DFT results

crystal; space group; theory; result
Cs6ZrTeF8; No. 225; G₀W₀@r²SCAN; theoretical Eg^G₀W₀ 4.30 eV
Fe3Co4Al; Im-3m; DFT (r2SCAN); cell volume per atom 11.4 Å^3/atom